First-principles data

## OH-terminated amorphous SiO2 (4.1 OH nm⁻²), etch step (*O)SiF3 + CHF3(g) → *OCHF2 + SiF4(g) (CHF3 breaking the last Si-O back bond; once the site has reacted with 2 HF), at the Si that starts bonded to F at 1.56, F at 1.57, F at 1.57 and O at 1.60 Å, whose 1.60 Å bond breaks, 1.45 nm² cell
HSE06-D3(BJ)//r2SCAN+rVV10 with a ωB97M-V cluster correction results
remark: not checked against measurements; a better way to the gas may need less; one patch of a glass that a learned potential made; one site of one small amorphous model; the surface is metastable, as it has a lower form
desorption energy E_des of the volatile product: 0.32 eV

## initially bare amorphous InGaZnO4, after adsorbing 6.0 HCl per nm², removal of one surface atom as GaCl3(g), 1.16 nm² cell
RPBE//r2SCAN+rVV10 results
remark: not checked against measurements; a rebuilt layer, which a real surface needn't reach; an upper bound; one patch of a glass that a learned potential made
ΔE_rem (minimum over sites found, any ligands supplied by the surface): 1.28 eV

## gallium zinc oxide (amorphous, 2 Ga per 1 Zn), O atom (bonded to 3 Ga; 3.32 Å from the defect) at an O vacancy (charge 0; the missing O was bonded to 2 Ga and 2 Zn; nearest metals Zn at 1.6 Å, Zn at 1.6 Å, Ga at 1.9 Å, Ga at 2.5 Å and Ga at 3.5 Å)
LAK on r2SCAN geometries results
remark: such values missed their lab check; a learned potential made the glass
NQCC C_Q for ¹⁷O: 3.76 MHz

## aqueous cleavage of the Ge-Ge bond of Ge(OGeH3)(GeH3)2-GeH3 (a cluster model of germanium under its native oxide) by HF2⁻, 3 further explicit waters, etchant at 1 mol/L, an alternative to the lowest path found, associative path
ωB97M-V/C-PCM//B3LYP-D4 results
remark: this method missed its lab check; rough, as a constrained structure stands in for a saddle; ωB97M-V's barriers for Ge and SiGe are far above those from measured etch rates
Gibbs free energy of activation ΔG‡ at 25 °C for the greatest climb from the reactants or any previously reached minimum: 138.3 kJ/mol

## c-C5H5(a) + O(a) → c-[CCHCHCHCH](a) + OH(a) on Cu(111)
harmonic transition-state theory on rev-vdW-DF2 results
remark: this method missed its lab check on barriers
common logarithm of the rate constant of the forward reaction in s⁻¹ per site, at 200 °C and unit coverages: 2.2
common logarithm of the rate constant of the forward reaction in s⁻¹ per site, at 300 °C and unit coverages: 4.1
common logarithm of the rate constant of the forward reaction in s⁻¹ per site, at 400 °C and unit coverages: 5.4
base-10 logarithm of the per-site reverse rate constant in s⁻¹ at 300 °C and unit coverages: 9.0

## t-phase Hf0.5Zr0.5O2 (P42/nmc) with 12.5% Y (cation-site basis) and 3.12% compensating O vacancies (O-site basis), clamped to the polar phase's (111) plane at -2% biaxial strain, in its own lowest orientation, one quasi-random Hf14Zr14Y4O62 cell
DFT (PBEsol) results
remark: the same calculation in r2SCAN+rVV10 missed its lab check
energy relative to the polar orthorhombic Pca2_1 film: -24.0 meV per formula unit

## gas-phase ligand exchange Sn(N(CH3)2)4 + Zn(C2H5)2 → Sn(N(CH3)2)3(C2H5) + Zn(N(CH3)2)(C2H5)
transition-state theory with Eckart tunneling on ωB97M-V//ωB97X-D3(BJ) results
remark: not checked against measurements; overstated, as the saddle lies below the reactants
log10 of the per-collision reaction probability at 100 °C in the high-pressure limit: -6.0
log10 of the per-collision reaction probability at 200 °C in the high-pressure limit: -6.3
log10 of the per-collision reaction probability at 300 °C in the high-pressure limit: -6.3
log10 of the per-collision reaction probability at 400 °C in the high-pressure limit: -6.4

## AlCl2 adsorbed on the Al/Cu-terminated (101) surface of θ-CuAl2
RPBE//rev-vdW-DF2 results
remark: the same calculation in rev-vdW-DF2 missed its lab check
formation energy, ΔE_form, using solid Al, HCl gas and H2 gas as references: -2.43 eV